Within r2SCAN+U+rVV10, MnCu2BaBr8 [C2/m] is found to have a volume per atom of 29.8 Å3/atom. Within r2SCAN meta-GGA, Au6NiMg [P4/mmm] is found to have a volume per atom of 16.5 Å3/atom. Within r2SCAN meta-GGA, Rh3Y2Ca [P4/mmm] is found to have a distance between the nearest yttrium and rhodium atoms of 2.88 Å and a distance between the nearest calcium and rhodium atoms of 3.03 Å. Within r2SCAN meta-GGA, RhTcGdSi2 [I-4m2] is found to have a Drude plasma energy ħΩ_p of 4.00 eV, a Fermi velocity vF (rms) of 4.45 ×10⁵ m/s, an electrical resistivity times electron MFP of 15.1 ×10⁻¹⁶ Ω m², a minimum plasma frequency of 3.72 eV, a plasma frequency along the direction where it is highest of 4.50 eV and a ρλ product along the best axis of 12.5 ×10⁻¹⁶ Ω m². Ga2Ag2Mg2Ba [R-3m] was studied in r2SCAN meta-GGA, where its bulk modulus equals 49 GPa. Within r2SCAN meta-GGA, Cd2Cs2O3 [P21/c] is found to have a me* (DOS) of 0.23 m_0, an effective density of states in the conduction band at 300 K of 2.7e+18 cm⁻³, a splitting between the lowest and second-lowest conduction bands of 3.02 eV, a hole effective mass mh* of 2.5 m_0, a hole DOS mass mdh of 2.7 m_0 and a NV (300 K) of 1.1e+20 cm⁻³. Within r2SCAN meta-GGA, diniobium carbide (Nb2C) [P-3m1] is found to have a shear modulus of elasticity of 99.7 GPa, an E-modulus of 262 GPa, a Poisson ratio of 0.31, a volumetric mass density of 7.75 g/cc, a K of 231 GPa and a universal anisotropy index A^U of 1.9. Measurements on it find a density of 7.85 g/cm³ (Mo2C type, x-ray). Within r2SCAN+U+rVV10, CoFrBr3 [P63/mmc] is found to have a distance to the convex hull of 0.0 meV/atom, a volumetric mass density of 5.52 g/cc and a ΔEf with SOC of -1.252 eV atom⁻¹. Within r2SCAN meta-GGA, Rb2BiMoO8P [Ibca] is found to have an a-axis hole effective mass of 0.82 m_0 and a hole effective mass along b of 12 m_0. Within HSE06 hybrid DFT, PuBO3 [P21/m] is found to have a computed band gap of 3.17 eV. Within r2SCAN meta-GGA, Ga4TiSc3 [Pmma] is found to have a Fermi-level DOS projected onto Sc 3d orbitals (per eV per Sc atom) of 0.61, a Fermi-level DOS projected onto Ti 3d orbitals (per eV per Ti atom) of 0.50, a Fermi-level DOS projected onto Ga 4s orbitals (per eV per Ga atom) of 0.031 and a Fermi-level DOS projected onto Ga 4p orbitals (per eV per Ga atom) of 0.12. Within r2SCAN meta-GGA, K2FeS2F [P-3m1] is found to have a mean atomic spin moment of iron including its induced spin density of 4.72 μ_B. Within r2SCAN meta-GGA, IrSF [P3m1] is found to have a non-SOC r2SCAN band gap of 1.45 eV. Sc2NbNi9 [P4/mmm] was studied in r2SCAN meta-GGA, where its absorptive part of the interband relative permittivity at 3 eV equals 23 and its absorptive part of the interband relative permittivity at 5 eV equals 8.0. TiAl2Ac3O9 [C2/m] was studied in r2SCAN+U, where its conduction-band effective mass equals 1.90 m_0. Cd2Li2TeO6 [C2/m] was studied in r2SCAN meta-GGA, where its volume per atom equals 12.6 Å3/atom. AlRu3Y2 [R-3m] was studied in r2SCAN meta-GGA, where its Y 4d orbital occupancy per atom equals 2.1, its normalized first moment of the occupied Y 4d projected density of states about EF equals -2.24 eV, its Ru 4d orbital occupancy per atom equals 7.3, its normalized first moment of the occupied Ru 4d projected density of states about EF equals -2.35 eV, its Al 3p orbital occupancy per atom equals 2.2 and its normalized first moment of the occupied Al 3p projected density of states about EF equals -2.94 eV. Within r2SCAN meta-GGA, ZnRhZr2 [P4/mmm] is found to have a volume per atom of 18.0 Å3/atom. Within r2SCAN meta-GGA, PtCoFe2N [P4/mmm] is found to have a ρλ product along the least favorable axis of 15.3 ×10⁻¹⁶ Ω m² and a degree of spin polarization of the current of -9 %. Within r2SCAN meta-GGA, TiScB4 [P6/mmm] is found to have a R(450 nm) of 50 %, a R(550 nm) of 46 %, a R(633 nm) of 44 % and a R(650 nm) of 44 %. Within r2SCAN+U, Na2CoCO7S [P21] is found to have a volume per atom of 12.8 Å3/atom. Within r2SCAN meta-GGA, BiGaCo2Nb2 [I-42d] is found to have a basal-plane hole effective mass of 1.1 m_0 and a hole effective mass along the c axis of 1.9 m_0. ZrCuYS4 [Imma] was studied in r2SCAN meta-GGA, where its shear modulus of elasticity equals 34.9 GPa, its E-modulus equals 90.6 GPa, its Poisson ratio equals 0.30, its volumetric mass density equals 4.06 g/cc, its K equals 74.5 GPa and its universal anisotropy index A^U equals 0.21. Within r2SCAN meta-GGA, SnY4GeC [Cmcm] is found to have a ρλ product along the least favorable axis of 159 ×10⁻¹⁶ Ω m².